Simulation summary

compound  case  theory  remark  result
gaseous AlMe(OSiH3)  name: methyl(siloxo)aluminium  ωB97M-V//ωB97X-D3(BJ)  not checked against measurements  vertical ionization energy 7.36 eV; adiabatic ionization energy 6.41 eV; vertical electron affinity 0.99 eV; adiabatic electron affinity 1.32 eV; anion vertical detachment energy 1.67 eV
gaseous HfCl2(NMe2)2  name: dichlorobis(dimethylamido)hafnium  ωB97M-V//ωB97X-D3(BJ)  not checked against measurements  vertical ionization energy 8.53 eV; adiabatic ionization energy 7.90 eV; adiabatic electron affinity 0.09 eV; anion vertical detachment energy 1.09 eV
gaseous ZnMe(iBu)  name: isobutyl(methyl)zinc  PBE0-D3(BJ)//ωB97X-D3(BJ)  -  vertical ionization energy 8.65 eV
gaseous CoCp(N2)  name: (cyclopentadienyl)(dinitrogen)cobalt  PBE0-D3(BJ)//ωB97X-D3(BJ)  -  vertical ionization energy 6.97 eV